Br3 Cl4 Nb3 Te1 in P3m1, No. 156; r2SCAN+rVV10; bulk modulus 26 GPa
NiTaO4 in I41md; r2SCAN+U; bulk modulus 190 GPa
Al1 Ba1 O6 Ti1 Y1 in Pc, No. 7; r2SCAN; bulk modulus 127 GPa
As4 Ge2 Mg1 Zn1 in C2, No. 5; r2SCAN+rVV10; bulk modulus 66 GPa
Os5 Sc1 Zr4 in P4/m, No. 83; r2SCAN; bulk modulus 211 GPa
Ag1 P3 Se6 in C2, No. 5; r2SCAN+rVV10; bulk modulus 25 GPa
Au1 H3 K1 in P4/mbm, No. 127; r2SCAN+rVV10; bulk modulus 21 GPa
As2 Si5 in Cmcm, No. 63; r2SCAN; bulk modulus 56 GPa